Calculated properties

DFT-PBEsol run on ordered Ge0.5Si0.5C (#156) finished: heat of formation = 0.5 eV atom⁻¹
hybrid DFT (HSE06) run on LuCuNiGe2 (#119) (remark: doubtful: it includes the strain energy of another functional's geometry) finished: heat of formation = -0.6 eV atom⁻¹
DFT-PBEsol run on LaCo2P (#65), magnetic ordering: ferromagnetic finished: heat of formation = -0.7 eV atom⁻¹
hybrid DFT (HSE06) run on Li3VTe4 (#215) finished: heat of formation = -0.7 eV atom⁻¹
DFT (r2SCAN) run on Na3Ba2SrAsSb2 (#38) finished: heat of formation = -1.1 eV atom⁻¹
OFR2 run on Ba2CuPd3Zn4 (#21) (remark: doubtful: it includes the strain energy of another functional's geometry) finished: heat of formation = -0.4 eV atom⁻¹
DFT (r2SCAN) run on LaPd5Al4 (#123) finished: heat of formation = -0.9 eV atom⁻¹
DFT (LDA) run on Re3S5Se (P3m1) (remark: doubtful: it includes the strain energy of another functional's geometry) finished: heat of formation = -0.4 eV atom⁻¹
hybrid DFT (HSE06) run on FrK2NbO4 (#121) finished: heat of formation = -2.2 eV atom⁻¹
PET-OMat-S (machine-learned potential) run on NaRhSe2 (#166) finished: heat of formation = -0.7 eV atom⁻¹
DFT (LDA) run on Hf2FeNi9 (P4/mmm) (remark: doubtful: it includes the strain energy of another functional's geometry) finished: heat of formation = -0.4 eV atom⁻¹
MACE-MPA-0 (machine-learned potential) run on Zn2GaMg (#51) finished: heat of formation = -0.1 eV atom⁻¹
hybrid DFT (HSE06) run on Ti6W5Ru (#71) (remark: doubtful: it includes the strain energy of another functional's geometry) finished: heat of formation = 0.0 eV atom⁻¹
DFT (r2SCAN) run on ordered AlAs0.2Sb0.8 (#82) finished: heat of formation = -0.3 eV atom⁻¹
WC run on NiAgBi4 (#123) (remark: doubtful: it includes the strain energy of another functional's geometry) finished: heat of formation = 0.1 eV atom⁻¹
DFT (r2SCAN) run on YbPt5 (P6/mmm) finished: heat of formation = -0.7 eV atom⁻¹
DFT (LDA) run on HfNi4Cd (#216) finished: heat of formation = -0.4 eV atom⁻¹
RPA@r2SCAN run on CaMgPH (#186) (remark: doubtful: it includes the strain energy of another functional's geometry) finished: heat of formation = -0.9 eV atom⁻¹
DFT-PBEsol run on Sn3Si5C6Ge2 (#156) (remark: doubtful: it includes the strain energy of another functional's geometry) finished: heat of formation = 0.4 eV atom⁻¹
GAM run on Zr6FeCd5 (#71) (remark: doubtful: it includes the strain energy of another functional's geometry) finished: heat of formation = 0.1 eV atom⁻¹
DFT (LDA) run on Cs2K2HfSe4 (#21) finished: heat of formation = -1.3 eV atom⁻¹
SevenNet-0 (machine-learned potential) run on In2Ga3As2Sb3 (#44) finished: heat of formation = -0.2 eV atom⁻¹
MACE-MPA-0 (machine-learned potential) run on hexagonal Pd2Ge (P-62m) finished: heat of formation = -0.5 eV atom⁻¹
DFT (r2SCAN) run on Ag2SnGeSi2P6 (P1), P1 order with 43% unlike pairs finished: heat of formation = -0.1 eV atom⁻¹